BaBiScHfO6 (space group F-43m) by DFT (r2SCAN) → volume 14.0 Å³/atom
RbAg₂As (space group I4₁/amd, no. 141) by r²SCAN+rVV10 → total magnetic moment per atom 0.00 μB per atom
Re₂O₅F (space group Cmmm, no. 65) by DFT (r2SCAN) → formation energy per atom -1.86 eV atom⁻¹
CsYSe₂ (space group P6₃/mmc, no. 194) by DFT (r2SCAN) → D_calc 4.84 g/cm3, decomposition energy ΔE_d (compound minus competing phases) -80 meV atom⁻¹, cohesive energy per atom 4.49 eV atom⁻¹